| compound | space group | system | method | result | lab value |
|---|---|---|---|---|---|
| VReSi4 | No. 12 | - | r²SCAN | density of states within about 0.2 eV of the Fermi level 0.126 states/eV per atom | - |
| IrPt | - | (010) surface slab, roughly 8 Å in thickness, outermost Ir sites occupied by Ni | GGA-PBEsol | density of states within about 0.2 eV of the Fermi level 1.431 states/eV per atom; spin polarisation near the Fermi level -3.05 %; largest spin moment on one atom 0.398 μB | - |
| FeCoPd (100) surface | No. 107 | 7.0 Å thick | GGA-PBE | density of states within about 0.2 eV of the Fermi level 0.942 states/eV per atom; spin polarisation near the Fermi level -64.64 %; largest spin moment on one atom 3.019 μB | - |
| HfZrZn (110) surface | No. 107 | 9.1 Å thick | GGA-PBEsol | density of states within about 0.2 eV of the Fermi level 1.052 states/eV per atom | - |
| L12 PtNi3 (111) surface | - | 8.4 Å thick | r²SCAN | density of states within about 0.2 eV of the Fermi level 0.946 states/eV per atom; spin polarisation near the Fermi level -74.71 %; largest spin moment on one atom 0.970 μB | - |
| W | No. 229 | - | GGA-PBEsol | density of states within about 0.2 eV of the Fermi level 0.452 states/eV per atom; mean Fermi velocity 8.252 10⁵ m/s | - |
| K2Au3 (100) surface | No. 71 | 9.7 Å thick | r²SCAN | density of states within about 0.2 eV of the Fermi level 0.159 states/eV per atom | - |
| L12 Pt3Mn | No. 221 | - | RPBE | density of states within about 0.2 eV of the Fermi level 0.801 states/eV per atom; mean Fermi velocity 4.169 10⁵ m/s; spin polarisation near the Fermi level 20.66 %; largest spin moment on one atom 3.816 μB | ordered moment 3.6 μB (Cu3Au type, for Mn, 77 K, atomically ordered) |
| ordered W0.5Mo0.5N (100) surface | No. 44 | 7.1 Å thick | GGA-PBEsol | density of states within about 0.2 eV of the Fermi level 0.653 states/eV per atom | - |
| rock-salt TiC | No. 225 | - | PW91 | density of states within about 0.2 eV of the Fermi level 0.147 states/eV per atom | - |
| TiPtNiAl3 (010) surface | No. 38 | 7.8 Å thick | GGA-PBEsol | density of states within about 0.2 eV of the Fermi level 0.616 states/eV per atom | - |
| TiNbO4 (010) surface | No. 65 | 13.4 Å thick | LDA | density of states within about 0.2 eV of the Fermi level 0.539 states/eV per atom | - |